compound, symmetry, case, functional, remark, result
Hf2ZrTi3N6, No. 12, "uniaxial [100] strain of +1.6%, laterally clamped", HSE06, -, computed VBM–CBM gap 0.0 eV
Sr2ZrO3F2, No. 129, -, r2SCAN, -, formation energy -3.7 eV atom⁻¹
ordered Ca2PCl0.5I0.5, No. 166, -, r2SCAN+D3(BJ)-ATM, -, reciprocal of the direction-averaged inverse hole effective mass 0.760 m_0
CsAuZnTe2, No. 67, -, HSE06, doubtful, average electron effective mass 0.34 m_0